DFT results

formula & symmetry & case & functional & remark & result \\
\hline
In3AuCo & P3m1 & (11-20) face, 9.0 Å slab & HSE06 & - & calculated band gap 0.0 eV \\
Sc8Se6TeS5 & P2/m & - & HSE06+D3 & - & density 3.890 g/cm³; mean distance to the nearest neighbour 2.597 Å; lattice constant a 6.646 Å; lattice constant b 3.828 Å; lattice constant c 18.95 Å; β of the conventional cell 96.82 ° \\
TaZr3Si2 & Fmm2 & (1 1 0) face, 11.3 Å slab & r²SCAN & - & mean distance to the nearest neighbour 2.697 Å; distance between the film's outermost nuclei 10.12 Å; shortest distance between two atoms 2.575 Å \\
Ta2Mo3S5Se5 & P1 & Cr substituting for Mo (next to 4 S and 2 Se), 1 in 6 & HSE06 & doubtful: it includes the strain energy of another functional's geometry & substitution energy 2.0 eV \\
CaCu2As2 & P-3m1 & Si substituting for As, 1 in 18 & PBEsol & - & density of states within about 0.4 eV of the Fermi level 0.564 states/eV per atom \\
WTaS3Se & P1 & Nb_Ta (next to 6 S), 1 of 4 replaced & LDA & - & density of states within about 0.4 eV of the Fermi level 0.480 states/eV per atom \\
FeTaSi & Pnma & (1 0 0) face, 12.2 Å slab & r2SCAN+rVV10 & doubtful: it includes the strain energy of another functional's geometry & surface energy 3.3 J/m2 \\
Pd2Pt3Fe4 & C2/m & (1 0 0) face, 8.0 Å slab & PBEsol & - & density of states within about 0.2 eV of the Fermi level 1.043 states/eV per atom; largest spin moment on one atom 3.208 μB \\